Computed values

With rev-vdW-DF2//r2SCAN+rVV10, we obtain for the reaction O-H* + MoF6 → O-MoF5* + HF at a full inhibitor layer of ethanol (bound by EtOH + OH* → C2H5O* + H2O; 5.4 per nm²), less one molecule per cell, on amorphous Al2O3 with 7.2 OH per nm² (1.11 nm² cell) (remark: not checked against measurements; one patch of a glass that a learned potential made; the slab has a lower form) an ETS(inhibited) − ETS(uninhibited), each at its best site of 1.02 eV.